rhombohedral TaNb2V2N5 (space group No. 160), pressure: 8 GPa
functional: r²SCAN+rVV10
calculated band gap: 0.00 eV

cubic SiC7 (space group No. 215)
functional: GFN1-xTB (tight binding)
calculated band gap: 4.64 eV

hexagonal NbMoSe4 (space group No. 187), -1.2% (0001) biaxial strain
functional: r²SCAN+rVV10
calculated band gap: 0.00 eV

tetragonal AgCuSn (space group No. 107), pressure: 4 GPa
functional: DFT (PBE)
calculated band gap: 0.00 eV